Simulation summary

ordered TiS₀.₅Se₀.₅Te in Pm, No. 6 by LDA+SOC → N(E) within ~0.2 eV of EF 0.414 states/eV per atom
ordered Na₀.₅Li₁.₅BeS₂ in Cm, No. 8, external pressure of 4 GPa by r2SCAN+D3(BJ) → computed minimum direct energy gap 4.728 eV